DFT results

1. clean β-Si3N4 (0001) surface after reconstruction, one impact of a neutral 50 eV Ar atom, normal incidence (polar angle 0°), impact parameter 0.1 Å to the highest atom (N), 0.10 Å to top N and 1.47 Å to Si 0.6 Å below the top, slab temperature 0 K, depths below the host's topmost atom, negative above: r²SCAN molecular dynamics (remark: the slab is thin for this impact; one trajectory, not a mean) instantaneous depth of the bombarding particle 0.8 fs into the trajectory -3.37 Å, instantaneous depth of the bombarding particle 5 fs into the trajectory -2.72 Å, instantaneous depth of the bombarding particle 9.2 fs into the trajectory -2.08 Å, instantaneous depth of the bombarding particle 13.5 fs into the trajectory -1.45 Å, instantaneous depth of the bombarding particle 19.1 fs into the trajectory -0.77 Å, instantaneous depth of the bombarding particle 27.4 fs into the trajectory -0.14 Å
2. bare Al(100), one impact of a neutral 25 eV Ar atom, incident along the normal, aimed at a point 0.1 Å from the highest Al atom, on a line that passes 0.10 Å from Al at the top and 1.90 Å from Al 2.1 Å below the top, slab at 0 K, depths below the host's highest atom, negative above it: r²SCAN molecular dynamics (remark: one trajectory, not a mean) instantaneous depth of the bombarding particle 63.2 fs into the trajectory -0.61 Å, instantaneous depth of the bombarding particle 105.3 fs into the trajectory -0.41 Å, instantaneous depth of the bombarding particle 147.7 fs into the trajectory -0.59 Å, instantaneous depth of the bombarding particle 190.6 fs into the trajectory -1.17 Å, instantaneous depth of the bombarding particle 245.1 fs into the trajectory -2.44 Å, instantaneous depth of the bombarding particle 268.5 fs into the trajectory -3.06 Å